Simulation summary

Within r²SCAN+rVV10, the reaction Hf-O + HBr → Hf-Br + H-O of one molecule with one Hf-O bond in amorphous Hf2Si2O5N2 network (one typical site, r(Hf–O) = 2.09 Å, CN of attacked Hf = 5 O + 2 N, CN of leaving O = 3 Hf, θ(Hf–O–Hf) = 99°, 132° from the reacting bond) (remark: a learned potential made the glass; other bonds change too; the molecule splits at another bond first; the attacked bond doesn't fully break) is found to have a ΔZPE of reaction (vs. free molecule + bare glass) of 0.16 eV.
N on O's site near the interface of amorphous Al2O3 on amorphous In3GaZn2O8 (6.9 Å into the amorphous In3GaZn2O8 from interface 1) was studied in HSE06 (remark: one site in one model; the glass itself may hold the carrier; includes a wider rearrangement of the stack; this method missed its lab check), where its Fermi level above the amorphous In3GaZn2O8 VBM at which charge states +5 and +3 have equal formation energy equals 1.61 eV and its Fermi level above the amorphous In3GaZn2O8 VBM at which charge states +3 and -1 have equal formation energy equals 1.74 eV.
Within r²SCAN+rVV10 with HSE06 band edges, Sn replacing Se (SnSe) in tetragonal MgZnSe2 (P-4m2, tetragonal) (alloy with ordered site occupancies) is found to have an E_ZPL (electron capture, initial charge +1) of 1.62 eV, a structural relaxation energy after a defect of charge +1 captures an electron of 0.52 eV, an average phonon energy for electron capture in charge state +1 of 22 meV, a lower limit on the Huang–Rhys factor for electron capture by a center of charge +1 of 24.0, a classical electron capture barrier for charge state +1 of 0.57 eV and a full width at half maximum of the emission band at 300 K for electron capture at charge +1 of 0.40 eV.
In–As bond cleavage in In(OH)2(H2O)-AsH2 (a cluster model of InAs) by H2SO4 in aqueous solution (3 additional explicit water molecules, 1 M preassociated etchant, incoming ligand binds to the metal first) was studied in PBE0-D3(BJ)/SMD//B3LYP-D4 (remark: this method missed its lab check; includes the metal's uptake of water; the metal may hold too few waters), where its TS3 free energy vs. free reactants (In-As bond rupture, 25 °C) equals -6.8 kJ mol⁻¹ and its G(product complex) − G(separated reactants) at 25 °C equals -40.2 kJ mol⁻¹.
Within r2SCAN, an O atom (bonded to 4 In; 3.00 Å from the defect) at an O vacancy (charge +2; the missing O was bonded to 3 In; nearest metals In at 2.1 Å, In at 2.1 Å, In at 2.7 Å, Zn at 3.0 Å and In at 3.8 Å) in amorphous In-Zn oxide (In:Zn = 5:1) (remark: such values missed their lab check; a learned potential made the glass) is found to have a ¹⁷O C_Q of 2.66 MHz and an asymmetry parameter η of the electric field gradient tensor of 0.23.
Within DD-PBE0 on HSE06 geometries, Ca replacing Ga (CaGa) in monoclinic gallium sesquioxide (charge +1, spin 1, on the Ga site with 6 O at a mean 2.00 Å, about C1 symmetry, nucleus: Ga with 4 O at 1.81 to 1.88 Å, 4.99 Å from the atom with the most spin) (remark: the isotropic part lacks core polarization) is found to have a Fermi contact term for ⁶⁹Ga of -27.9 MHz and a dipolar hyperfine coupling T(⁶⁹Ga) (A∥ = A_iso + 2T) of -0.36 MHz.
the reaction AlH2(N(CH3)3)* → AlH2* + N(CH3)3* on Al-terminated D023-ZrAl3(110) was studied in rev-vdW-DF2 (remark: this method puts whole depositions too far uphill), where its surface reaction energy ΔE, each adsorbate in its own cell equals 0.06 eV.
a 5-atom Mn cluster on bare wurtzite ZnO(10-10) (lowest form found, unreacted with the surface) was studied in r²SCAN+rVV10 (remark: this method missed its lab check; the flat form isn't level), where its cohesive energy per atom of the adsorbed cluster, including its bonding to the surface, vs. free atoms (positive = bound) equals 2.62 eV.
cubic indium monoarsenide (F-43m, cubic) (pure shear stress on the (110) plane in the [001] direction) was studied in r2SCAN, where its true stress in shear at 21% strain equals 7.69 GPa, its true stress in shear at 24.5% strain equals 8.68 GPa, its true stress in shear at 26.2% strain equals 9.10 GPa, its true stress in shear at 27.1% strain equals 9.24 GPa and its true stress in shear at 28% strain equals 9.18 GPa.
Within r2SCAN, W5Si3 (I4/mcm) (W5Si3-type structure, in tension along [001], other stresses relaxed) (remark: past the first instability in r2SCAN) is found to have a d_min(W–W) at peak stress (neighbor pairs of the unstrained lattice) of 2.67 Å, a maximum W-W distance at maximum stress among pairs that are neighbors at zero strain of 3.63 Å, a d_min(Si–Si) at peak stress (neighbor pairs of the unstrained lattice) of 3.39 Å, a maximum Si-Si distance at maximum stress among pairs that are neighbors at zero strain of 3.39 Å, a min. W-Si distance at max. stress (neighbors defined at zero strain) of 2.35 Å and a largest separation of initially neighbouring tungsten and silicon atoms at the highest stress reached of 3.65 Å.
Within r²SCAN+rVV10 with PBEsol's Born charges and ε∞, Sc/Sb co-substituted rutile TiO2 (1 Sc and 1 Sb per 16 f.u., each replacing one Ti) (lowest-energy configuration found, zero stress, Fmm2, ideal rutile axes a ≤ b, single domain at 0 K, clamped strain) (remark: this method missed its lab check; a very soft mode makes the permittivity uncertain along one axis; functionals disagree over twofold along one direction; functionals disagree on whether it's polar; the cell is polar, so this may be a frozen ferroelectric's response; its symmetry isn't settled; undoped rutile TiO2 comes out much too soft) is found to have a lower bound on the mean static permittivity of 810, a lower bound on the static permittivity along a of 920, a lower bound on the static permittivity along b of 920 and a static k value in the c direction of 740.
An ordered monolayer of the phosphonic acid C2H7O3P (R-PO(OH)2 → RPO3H* + ½ H2, R = ethyl) on bare Rh(111) surface (Γ = 4.6 molecules nm⁻², 2/cell) was studied in optB88-vdW on rev-vdW-DF2 geometries (remark: not checked against measurements; noisy by about 0.05 eV), where its substrate work function before coating equals 5.47 eV.